First-principles data

formula & symmetry & method & DOS near EF (about ±0.2 eV) [states/eV per atom] \\
\hline
Mo₄AlGeC₂ & P6̄m2 & SCAN & 0.524 \\